Calculated properties

According to GGA-PBEsol, NbCoCu$_{4}$ (F-43m, no. 216) (biaxially strained by +1.5% in the (001) plane) (remark: doubtful: the average over energy may be far from the value at the Fermi level itself, and can even change the other way) has a mean density of states in a window of roughly ±0.2 eV centred on E$_{F}$ of 0.423 states/eV per atom.
According to GGA-PBEsol, BaCoO$_{2}$H (P4/mmm, no. 123) has a mean density of states in a window of roughly ±0.2 eV centred on E$_{F}$ of 0.623 states/eV per atom, a spin polarization near E$_{F}$ of -62.72 %, a modulus of rigidity (Hill average) of 76.96 GPa, an E$_{VRH}$ of 194.0 GPa, a C$_{11}$ of 221.9 GPa and a C$_{12}$ of 120.2 GPa.
At the r²SCAN level, Ir$_{3}$Co$_{4}$Pt (P4mm, no. 99) shows a mean density of states in a window of roughly ±0.2 eV centred on E$_{F}$ of 1.125 states/eV per atom, a spin polarization near E$_{F}$ of -21.74 % and a maximum spin magnetic moment on a single atom of 2.055 Bohr magnetons.
At the r²SCAN level, AuCu$_{2}$GeTe$_{4}$ (I-42m, no. 121) (biaxially strained by +2% in the (001) plane) shows a mean density of states in a window of roughly ±0.2 eV centred on E$_{F}$ of 0.489 states/eV per atom, a total energy per atom referenced to zero strain of 3.689 meV per atom and an average in-plane normal stress (+ tensile, − compressive) of 1.046 GPa.
According to DFT-LDA, Ta$_{5}$Mo (Cmmm, no. 65) (under 8 GPa) has a mean density of states in a window of roughly ±0.2 eV centred on E$_{F}$ of 1.097 states/eV per atom.
According to HSE12s+SOC, PdNiIn$_{4}$ (P4/mmm, no. 123) has a mean density of states in a window of roughly ±0.2 eV centred on E$_{F}$ of 0.305 states/eV per atom.
According to GGA-PBEsol, ScNiGa5 (P4/mmm) has a mean density of states in a window of roughly ±0.2 eV centred on E$_{F}$ of 0.355 states/eV per atom, a modulus of rigidity (Hill average) of 48.54 GPa, an E$_{VRH}$ of 124.8 GPa, a C$_{11}$ of 189.3 GPa, a C$_{12}$ of 31.09 GPa and a C$_{13}$ of 64.79 GPa.
According to r²SCAN+SOC, Hf$_{3}$Sn$_{2}$ (P4/mbm, no. 127) has a mean density of states in a window of roughly ±0.2 eV centred on E$_{F}$ of 0.647 states/eV per atom.
At the HSE12s level, YRu$_{3}$B$_{2}$ (P6/mmm, no. 191) shows a mean density of states in a window of roughly ±0.2 eV centred on E$_{F}$ of 0.498 states/eV per atom.
According to rVV10, Au2NbSe (R-3m) has a mean density of states in a window of roughly ±0.2 eV centred on E$_{F}$ of 0.668 states/eV per atom and a mean Fermi speed of 3.842 10⁵ m/s.
According to r²SCAN, Sc$_{4}$CoPd$_{2}$Zn (R-3m, no. 166) has a mean density of states in a window of roughly ±0.2 eV centred on E$_{F}$ of 0.574 states/eV per atom, a modulus of rigidity (Hill average) of 43.41 GPa, an E$_{VRH}$ of 115.1 GPa, a C$_{11}$ of 167.6 GPa, a C$_{12}$ of 86.24 GPa and a C$_{13}$ of 79.71 GPa.
According to r²SCAN, B1 neptunium monosulfide has a mean density of states in a window of roughly ±0.2 eV centred on E$_{F}$ of 1.827 states/eV per atom, a mean Fermi speed of 1.646 10⁵ m/s, a spin polarization near E$_{F}$ of 71.45 % and a maximum spin magnetic moment on a single atom of 3.636 Bohr magnetons. Experiment gives it an ordered moment of 0.9 μB (NaCl type, for Np).
According to MS2, CaCu$_{4}$P$_{2}$ (Cmmm, no. 65) has a mean density of states in a window of roughly ±0.2 eV centred on E$_{F}$ of 0.277 states/eV per atom.
According to HSE, ZrCrIr6 (P4/mmm) has a mean density of states in a window of roughly ±0.2 eV centred on E$_{F}$ of 0.540 states/eV per atom, a spin polarization near E$_{F}$ of 11.89 % and a maximum spin magnetic moment on a single atom of 2.882 Bohr magnetons.
At the r²SCAN+D3(BJ)-ATM level, Ba$_{2}$RuZnO$_{6}$ (I4/mmm, no. 139) (in the unit cell of Sr$_{2}$RuZnO$_{6}$) shows a mean density of states in a window of roughly ±0.2 eV centred on E$_{F}$ of 0.477 states/eV per atom, a spin polarization near E$_{F}$ of 100 % and a maximum spin magnetic moment on a single atom of 1.146 Bohr magnetons.
At the r²SCAN level, PbGe$_{3}$C$_{2}$ (P3m1, no. 156) (remark: doubtful) shows a mean density of states in a window of roughly ±0.2 eV centred on E$_{F}$ of 0.103 states/eV per atom.